Calculated properties

Formula; Space group; System; Functional; Remark; Result
Nb in place of one Ti atom 4.2 Å below the TiN(100) surface; -; -; rev-vdW-DF2; run without spin, though it may be magnetic; "height of Nb relative to the top atomic plane of the clean surface -4.22 Å; off-site relaxation distance of niobium 0.02 Å; Nb–N nearest-neighbour distance 2.16 Å; Nb–Ti nearest-neighbour distance 2.94 Å; net Bader charge of Nb 1.76 e; maximum host-atom displacement Δr_max 0.07 Å"
monoclinic ZrO2; P21/c; Al on Zr's site next to Ge on Zr's site, charge 0, spin 1/2, about C1 symmetry, nucleus: O with 4 Zr at 2.13 to 2.29 Å, 2.83 Å from the atom with the most spin; r2SCAN on HSE06 geometries; "a lower, rearranged state exists; in a test radical the isotropic part was over 25% off the all-electron value"; "isotropic hyperfine interaction with the oxygen-17 nucleus -3.94 MHz; ¹⁷O anisotropic HFCC A_aniso (A∥ = A_iso + 2A_aniso) -3.11 MHz"
β-Ga2O3; -; complex formed by an O vacancy and Ga-site Li, Ga site: 4-fold O coordination, mean distance 1.84 Å, O site: 3-fold Ga coordination, mean distance 1.91 Å, net moment 2 μB (q = +2) and 1 μB (q = +1); DD-r2SCAN; -; "double donor level (+1/+2) above E_v 1.42 eV; double donor level (+1/+2) below E_c 4.12 eV"
h-BN-like bulk AlN (layers kept flat) with 2.08% cation-site Si and 2.08% anion-site C substitution; -; zero stress, one Al47SiCN47 special quasirandom structure (SQS); HSE06 on r2SCAN+rVV10 geometries; this method missed its lab check; calculated band gap (counting any defect levels) 4.6 eV
regular Si-O bond near the interface of orthorhombic Hf0.5Zr0.5O2(100) on amorphous SiO2; -; 0.6 Å into the amorphous SiO2 from interface 1, total charge 0, reaction: among the atoms of Si-O + NH3, a step that breaks Hf-O, Hf-O and N-H and forms Hf-O and O-H; RPBE; "one path at one site in one model; a more direct path may be much lower; not checked against measurements"; "E_TS − E_IS 2.79 eV; activation energy for the reverse reaction, E_a,r 0.24 eV"
Ta; No. 229; randomly placed Ga atoms on Ta sites, 3.0 defects per 100 lattice sites; r2SCAN on PBEsol geometries; -; DOS at E_F 1.1 states/(eV atom)
wurtzite AlN; -; complex formed by interstitial H and Al-site Zn, charge +1, spin 1/2, about Cs symmetry, nucleus: N with 3 Al at 1.86 to 1.90 Å and 1 Zn at 1.89 Å, 3.35 Å from the atom with the most spin, mean of 2 alike; DD-PBE0 on HSE06 geometries; -; "¹⁴N isotropic hyperfine coupling constant 2.53 MHz; nitrogen-14 anisotropic hyperfine parameter (A∥ − a)/2 5.88 MHz; quadrupolar coupling constant C_Q for nitrogen-14 1.49 MHz; spin density integrated over the atom's Voronoi cell 0.111 electrons"
Rh_Co in CoAl(110) (Al/Co-terminated, site depth 2.1 Å); -; -; RPBE on rescaled rev-vdW-DF2 geometries; the same calculation in rev-vdW-DF2 missed its lab check on pure metals; "formation energy of substitutional Rh on the Co site, referenced to solid Rh and ferromagnetic solid Co -0.86 eV; segregation energy ΔE_seg referenced to a like site 4.1 Å beneath the surface (negative values favour this site) -0.03 eV"
rock salt PbSe; -; Pb-site Y; r2SCAN+rVV10 with HSE06 band edges; "a further charge may be stable; this method missed its lab check"; "highest stable charge state 1 e; lowest stable net charge 0.00 e"
cubic diamond (C); -; substitutional Cr atom, charge 0, spin 1, about Td symmetry, nucleus: Cr with 12 C at 1.78 to 2.57 Å, part of the defect and with the most spin; DD-PBE0 on HSE06 geometries; "transition-metal guests' couplings missed their lab check; the orbital term is left out, and may be large"; "isotropic component of the chromium-53 hyperfine tensor 7.76 MHz; ⁵³Cr dipolar hyperfine coupling A_dip (A∥ = A_iso + 2A_dip) 0.00 MHz"
exchange reaction RuOF4(g) + AlH(CH3)2(g) → RuH(O)F3(g) + Al(CH3)2F(g); -; -; PBE0-D3(BJ)//ωB97X-D3(BJ); "not checked against measurements; a species has a lower, rearranged form"; ΔH of reaction at 298 K -226.5 kJ mol⁻¹
corundum (Al2O3); -; O-site Te, total magnetic moment 1 μB for q = -1 and 0 μB for q = -2; DD-r2SCAN + one-dimensional multiphonon theory with HSE06 coupling; "one charge is never the lowest (negative U); such values missed their lab check badly, and real capture can be far faster"; electron capture cross section by direct multiphonon emission at 300 K for the defect in charge state -1 3.1e-16 cm²
substitutional B on Si sites at the MoSi2(110)/TaN(0001) interface (tetragonal MoSi2, N-terminated WC-type TaN); -; most favorable segregation site, 1 solute per 0.71 nm², supercell with 4:9 surface cells, rotation angle 0.1°, in-plane strains in TaN of 2.8% and 2.5%; DFT (r2SCAN); an idealized interface, with no sites tried inside the TaN; "solute-to-nearest-N distance for the B solute 1.35 Å; QTAIM charge of the B solute 0.85 e; site volume of the B solute from Voronoi tessellation 15.0 Å³"
Si dangling bond bonded to two Si atoms and one Ge atom near the interface of a HfO2/SiO2 gate stack on strained Si0.75Ge0.25(001), Si0.75Ge0.25 at the in-plane lattice constant of Si; -; 0.4 Å into the Si0.75Ge0.25 from interface 1, the upper (001) face of Si0.75Ge0.25 against SiO2, total charge 0, reaction: Si-H + H2O → Si-OH + H2; DFT (r2SCAN); "one path at one site in one model; more than one step, with one saddle converged; the products have a lower arrangement; only H's modes are counted; not checked against measurements"; "zero-point energy correction to the forward activation energy, with hydrogen -0.141 eV; ΔE_ZPE‡ (forward, D) -0.100 eV; ΔZPE‡_rev (H) -0.036 eV; zero-point shift of the backward barrier, ²H -0.026 eV; zero-point energy of the products minus that of the reactants, with hydrogen -0.105 eV; ZPE correction to ΔE_rxn with D in place of H -0.074 eV"
wurtzite BeO; No. 186; complex formed by interstitial H and a Be vacancy, C1-symmetric defect with net charge 0; DFT (r2SCAN); -; "H–O bond length at the defect 0.987 Å; H···A distance (A = nearest acceptor faced by the defect H, here O) 2.037 Å; net spin magnetic moment 1 μ_B"
polar orthorhombic (Pca21) HfO2 with Gd on 6.25% of the cation sites and compensating vacancies on 1.56% of the O sites; -; (111) film at 0% biaxial strain, one quasi-random Hf30Gd2O63 cell, uniform polarization reversal with the polar and spacer layers swapping roles; DFT (PBEsol); not checked against measurements; "polarisation switching barrier 60.9 meV per formula unit; energy difference between the reversed and initial states at fixed dopant positions 18.1 meV per formula unit; P_s along c (ΔP/2) 49.0 μC/cm²"
a-InGaO (In:Ga = 3:1); -; "O atom (of a hydroxyl; neighbours In at 2.13 Å (which has 6 O), Ga at 2.20 Å (5 O), In at 2.25 Å (6 O); H at 0.974 Å; 0.97 Å from the defect) at interstitial H (charge +1; as a hydroxyl; nearest metals Ga at 2.2 Å, In at 2.6 Å, In at 2.6 Å, In at 2.7 Å and In at 2.7 Å)"; LAK on r2SCAN geometries; "such values missed their lab check; a learned potential made the glass"; "electric quadrupole coupling constant C_Q of the O-17 nucleus -6.30 MHz; asymmetry parameter of the nuclear quadrupole interaction 0.40"
SiO2-on-Si3N4 structure; -; "added O atom (bonded to 2 Si at 1.59 to 1.66 Å with an angle of 124°; 0.8 Å into the amorphous SiO2 from the interface) at interstitial O (charge -2; 0.8 Å into the amorphous SiO2 from the interface) in a stack"; PBEsol ΔSCF on HSE06 geometries; "atoms' shifts narrowly missed their lab check; one small model of the interface; atoms move off their sites"; "ΔBE(O 1s) vs. the interior mean of defect-free amorphous SiO2 -2.32 eV; O 1s binding energy shift due to initial-state effects, relative to the line averaged over the interior of the amorphous SiO2 before the defect is introduced -2.02 eV; core-hole screening part of the oxygen 1s XPS peak shift from the mean position inside the defect-free amorphous SiO2 layer -0.30 eV"
non-crystalline In–Ga–Zn oxide with [In]:[Ga]:[Zn] = 1:3:6; -; "Zn atom (bonded to 4 O; 3.09 Å from the defect) at an O vacancy (charge +2; the missing O was bonded to 4 Zn; nearest metals Zn at 2.4 Å, Zn at 2.8 Å, Zn at 3.0 Å, Zn at 3.1 Å and Ga at 3.6 Å)"; HSE06 on r2SCAN geometries; "such values missed their lab check; a learned potential made the glass; includes a lasting rearrangement of the glass"; nuclear quadrupole coupling constant C_Q of ⁶⁷Zn 25.6 MHz
4H-SiC; No. 186; complex formed by interstitial N and C-site S, 4H polytype, charge +1, on the C site with 4 Si at 1.88 to 1.90 Å, atom: S with 4 Si at 2.14 to 2.19 Å and 1 N at 2.64 Å, part of the defect; HSE06 ΔSCF on r2SCAN geometries; such values missed their lab check, which had only other elements; S 2p core-level binding energy shift relative to substitutional S on the C site in charge state +2 -0.63 eV
Si on C's site near the interface of nitrided SiO2 on the polar faces of 4H-SiC; -; 3.8 Å into the 4H-SiC from interface 1, the Si face, (0001), of 4H-SiC against nitrided SiO2, at a site bonded to 4 Si; hybrid DFT (HSE06); "one site in one model; one charge is only metastable; this method missed its lab check"; "defect level (+2/+1) above E_V of 4H-SiC -0.28 eV; +2/+1 ionization level below the CBM of 4H-SiC 3.42 eV; (+2/+1) charge transition level above the a-SiO2 VBM 2.23 eV; E_C − E_t (+2/+1, a-SiO2) 5.24 eV"
reaction NiCl2* + H* → NiCl* + HCl* on Ni-terminated δ-Ni2Si(100) (axes b < a < c) precovered with 11.5 H per nm²; -; supercell area of 1.05 nm²; optB88-vdW//rev-vdW-DF2; "the same calculation in rev-vdW-DF2 missed its lab check on clean surfaces' barriers; the layer rearranges into a higher form than its reference, and a lower one may exist; the path's real top is probably higher; only an estimate, as no saddle converged"; "activation barrier with respect to the separately adsorbed reactants 0.50 eV; transition-state energy relative to that on the clean surface, both referenced to the gas phase 0.96 eV"
a-InZnO (In:Zn = 2:1); -; "O atom (bonded to 3 In and 1 Zn; 3.17 Å from the defect) at an O vacancy (charge 0; the missing O was bonded to 3 In and 1 Zn; nearest metals In at 1.7 Å, In at 2.2 Å, Zn at 2.3 Å, In at 2.7 Å and Zn at 3.4 Å)"; HSE06 on r2SCAN geometries; "such values missed their lab check; a learned potential made the glass; it may ionize in a larger cell"; electric quadrupole coupling constant C_Q of the O-17 nucleus -3.76 MHz
reaction of adsorbed RhCl(PF3)2 with adsorbed BH2 to form adsorbed Rh(PF3)2 and BH2Cl on Rh(211); -; -; harmonic transition-state theory on RPBE//rev-vdW-DF2; "a bond is so stretched that an adsorbate may be little more than its pieces; the barrier may be far too high, as the path may not begin at the reactant's lowest pose; the path may not begin at the reactant's pose; no saddle, as the path falls straight to the products"; "lg(k_f/s⁻¹) at 200 °C, site-normalised, unit coverages 2.9; lg(k_f/s⁻¹) at 300 °C, site-normalised, unit coverages 4.5; lg(k_f/s⁻¹) at 400 °C, site-normalised, unit coverages 5.6"